Calculated properties

Calculations on RuSeZr in P4/nmm, #129 with DFT (r2SCAN) yield a crystal density of 7.93 g/cc, a cohesive energy of 5.60 eV/atom and a total DOS at the Fermi energy of 0.646 per eV per atom.